* cristobalite-like GeSe2 (#122): HSE06@PBE theoretical band gap E_g 2.1 eV; vs measured: GeSe2 (amorphous): optical gap = 2.25 eV